Simulation summary

| crystal | symmetry | case | functional | off-centre shift of phosphorus relative to its lattice site [angstrom] |
|---|---|---|---|---|
| Cu | Fm-3m | C-P pair (interstitial C and P on Cu's site), 108-site supercell, 3.37 Å apart, sharing 3 host neighbours, C beside 6 Cu | r2SCAN | 0.20 |